Calculated properties

YIn(BO$_3$)$_2$ (space group R$\bar{3}$) by HSE06 → average volume per atom 11.2 Å³/atom
Ca$_3$MgO$_4$ (space group Pm$\bar{3}$m) by r²SCAN → average volume per atom 12.9 Å³/atom